With r²SCAN, we obtain for an O atom (neighbours Ga at 1.82 Å (which has 4 O), In at 2.10 Å (4 O), In at 2.12 Å (5 O); 3.36 Å from the defect) at an O vacancy with one H 3.8 Å away (charge 0; as H on metal; the missing O was bonded to 1 In and 2 Zn; the metals nearest to the vacant site are Zn at 1.8 Å, In at 1.9 Å, Zn at 2.1 Å, Zn at 2.5 Å and Zn at 3.2 Å) in low-density amorphous InGaZnO4 (5.24 g/cm³) (remark: a learned potential made the glass; this form is never the stable one in HSE06) a s-orbital spin population in the atom's PAW sphere of 0.006 electrons and a p component of the local spin magnetization in the PAW sphere of 0.056 electrons. With LAK on r2SCAN geometries, we obtain for an H atom (neighbours Zn at 1.76 Å (which has 3 O), Ga at 1.80 Å (3 O); nearest O at 2.64 and 2.67 Å) at an O vacancy holding one H (charge 0; as H on metal; the missing O was bonded to 2 Ga and 1 Zn; nearest metals Ga at 1.8 Å, Zn at 2.0 Å, Ga at 2.4 Å, Ga at 2.6 Å and Zn at 3.2 Å) in non-crystalline Ga-Zn oxide of metal composition Ga:Zn = 2:1 (remark: a learned potential made the glass; it may ionize in a larger cell; this form is never the stable one in HSE06) a s-orbital spin population in the atom's PAW sphere of 0.023 electrons. With r²SCAN, we obtain for an O atom (neighbours Ga at 1.85 Å (which has 4 O), Zn at 2.01 Å (4 O), Zn at 2.07 Å (5 O); 3.06 Å from the defect) at an O vacancy holding one H (charge 0; as H on metal; the missing O was bonded to 1 In, 1 Ga and 1 Zn; nearest metals Zn at 2.3 Å, Ga at 2.4 Å, In at 2.6 Å, Ga at 2.9 Å and Zn at 3.1 Å) in In-Ga-Zn oxide (amorphous, 1:4:1 metal atomic ratio) (remark: a learned potential made the glass; this form is never the stable one in HSE06) a s-orbital spin population in the atom's PAW sphere of 0.011 electrons and a p component of the local spin magnetization in the PAW sphere of 0.101 electrons. With r²SCAN, we obtain for an In atom (neighbours O at 2.08, 2.08, 2.21, 2.24, 2.32 and 2.45 Å; nearest metal Zn at 2.96 Å; 7.18 Å from the defect) at an O vacancy holding one H (charge 0; as H on metal; the missing O was bonded to 2 Ga and 1 Zn; nearest metals Ga at 1.5 Å, Zn at 2.0 Å, In at 3.0 Å, Zn at 3.2 Å and Zn at 3.3 Å) in In-Ga-Zn oxide (amorphous, 1:1:2 metal atomic ratio) (remark: a learned potential made the glass; this form is never the stable one in HSE06) a s-orbital spin population in the atom's PAW sphere of 0.002 electrons, a p component of the local spin magnetization in the PAW sphere of 0.002 electrons and a l = 2 spin population in the atom's PAW augmentation sphere of 0.001 electrons. With HSE06 on r2SCAN geometries, we obtain for an O atom (neighbours Ga at 1.90 Å (which has 3 O), In at 2.16 Å (6 O), In at 2.20 Å (5 O); 4.43 Å from the defect) at an O vacancy holding one H (charge 0; as H on metal; the missing O was bonded to 1 In and 2 Ga; nearest metals Ga at 1.8 Å, In at 2.1 Å, Ga at 2.8 Å, In at 3.5 Å and Ga at 3.7 Å) in non-crystalline In-Ga oxide of metal composition In:Ga = 1:1 (remark: a learned potential made the glass; it may ionize in a larger cell; this form is never the stable one in HSE06) a s-orbital spin population in the atom's PAW sphere of 0.008 electrons and a p component of the local spin magnetization in the PAW sphere of 0.057 electrons. With r²SCAN, we obtain for a Zn atom (neighbours O at 1.94, 1.95 and 1.97 Å; H at 1.79 Å; nearest metal Zn at 3.04 Å; 1.79 Å from the defect) at an O vacancy holding one H (charge 0; as H on metal; the missing O was bonded to 1 Ga and 3 Zn; nearest metals Zn at 1.6 Å, Ga at 1.9 Å, Zn at 2.3 Å, Zn at 2.3 Å and Ga at 3.2 Å) in non-crystalline Ga-Zn oxide of metal composition Ga:Zn = 1:5 (remark: a learned potential made the glass; it may ionize in a larger cell; this form is never the stable one in HSE06) a s-orbital spin population in the atom's PAW sphere of 0.007 electrons, a p component of the local spin magnetization in the PAW sphere of 0.014 electrons and a l = 2 spin population in the atom's PAW augmentation sphere of 0.009 electrons. With r²SCAN, we obtain for an H atom (neighbours Ga at 1.58 Å (which has 3 O), Ga at 1.99 Å (3 O); nearest O at 2.66 and 2.67 Å) at an O vacancy holding one H (charge 0; as H on metal; the missing O was bonded to 2 Ga and 1 Zn; nearest metals Ga at 1.7 Å, Ga at 1.9 Å, Zn at 2.6 Å, Ga at 3.0 Å and Ga at 3.2 Å) in In-Ga-Zn oxide (amorphous, 1:2:1 metal atomic ratio) (remark: a learned potential made the glass; it may ionize in a larger cell; this form is never the stable one in HSE06) a s-orbital spin population in the atom's PAW sphere of 0.007 electrons. Calculations on a Ga atom (neighbours O at 1.82, 1.87 and 1.91 Å; nearest metal Ga at 2.85 Å; 2.47 Å from the defect) with the most spin in its sphere at an O vacancy holding one H (charge 0; as H on metal; the missing O was bonded to 3 Ga; nearest metals Ga at 1.9 Å, Ga at 1.9 Å, Ga at 2.5 Å, Ga at 3.3 Å and Ga at 3.5 Å) in amorphous In-Ga oxide (In:Ga = 1:5) with LAK on r2SCAN geometries (remark: a learned potential made the glass; this form is never the stable one in HSE06) yield a s-orbital spin population in the atom's PAW sphere of 0.122 electrons, a p component of the local spin magnetization in the PAW sphere of 0.112 electrons and a l = 2 spin population in the atom's PAW augmentation sphere of 0.012 electrons.